First-principles data

Crystal & Space group & Case & Theory & Remark & Surface energy [J/m²] & experimental value \\
\hline
LiGaO2 & I41/amd & (001) surface, 10.7 Å film & DFT (PBEsol) & - & 1.15 & - \\
HfTiSi4 & P2/c & (001) surface, 12.1 Å film & DFT (PBE) & doubtful: it includes the strain energy of another functional's geometry & 1.79 & - \\
zinc-blende HgSe & F-43m & (110) surface, 4.4 Å film & DFT (PBE) & - & 0.09 & - \\
ordered Hf₀.₅Ti₀.₅N & Pmmn & (010) face, film thickness 8.8 Å & PW91 & doubtful: it includes the strain energy of another functional's geometry & 1.35 & - \\
alpha′-Ag₃In & - & (111) face, film thickness 7.3 Å & PET-OMAD-S (machine-learned potential) & - & 0.80 & - \\
ilmenite magnesium metastannate & - & (0001) face, film thickness 13.9 Å & DFT-LDA & - & 1.17 & - \\
Cs2PdF6 & Fm-3m & (110) surface, 9.5 Å film & r2SCAN meta-GGA & doubtful: it includes the strain energy of another functional's geometry & 0.16 & - \\
B₂NP & R3m & (11-20) face, film thickness 8.7 Å & revPBE & doubtful: it includes the strain energy of another functional's geometry & 0.21 & - \\
TaN & P63/mmc & (10-10) surface, 10.1 Å film & DFT-LDA & doubtful: it includes the strain energy of another functional's geometry & 2.48 & - \\
Y₂TeO₆ & R-3 & (10-11) face, film thickness 19.5 Å & MACE-MPA-0 (machine-learned potential) & - & 0.76 & - \\
IGZO & R3m & (11-20) face, film thickness 6.6 Å & DFT-LDA & - & 1.28 & - \\
RuFe₂ & Fmmm & (100) face, film thickness 4.3 Å & PET-OMat-S (machine-learned potential) & - & 2.59 & - \\
CrB-type tantalum monoboride & - & (001) face, film thickness 4.7 Å & PET-MAD-S 1.6 (machine-learned potential) & - & 3.77 & - \\
wurtzite magnesium oxide & - & (10-10) face, film thickness 11.4 Å & SevenNet-l3i5 (machine-learned potential) & - & 1.24 & MgO (Fm-3m): mean surface energy 1 J/m² (298 K, in vacuum or inert gas) \\
ordered Sc₀.₅In₀.₅N & C2/m & (100) face, film thickness 4.8 Å & DFT (PBEsol) & - & 2.26 & - \\
α-PbO2-type germanium dioxide & - & (001) face, film thickness 7.2 Å & DFT (PBEsol) & doubtful & 1.49 & - \\